Simulation summary

Rb2PdH4 (I4/mmm), Cs substituting for Rb, 1 in 8 by DFT (r2SCAN) -> unit-cell edge length a 6.113 Å, unit cell dimension c 8.144 Å, average bond length at the dopant site (8 nearest neighbors) 3.109 Å, relative change in mean atomic volume 2.137 %
ordered Ta0.75Nb0.25Mo (#229) by hybrid DFT (HSE06) -> volume per atom 16.5 Å^3/atom